Computed values

crystal & symmetry & case & theory & theoretical smallest valence-to-conduction band gap at the same k-point [eV] \\
\hline
Ga$_{3}$Te$_{2}$Se & - & freestanding sheet, +3% biaxial strain in its plane & DFT-PBE & 1.210 \\
Mg$_{4}$ZnCdO$_{6}$ & #6 & -0.5% biaxial strain in the (001) plane & PBE0 & 4.924 \\